Task: estimate the ωB97X-D3(BJ) result for gaseous CoCl2(PMe3)⁺ (triplet, cation of: dichloro(trimethylphosphine)cobalt).
Answer: Hirshfeld-integrated spin density ρs on the PMe3 group -0.22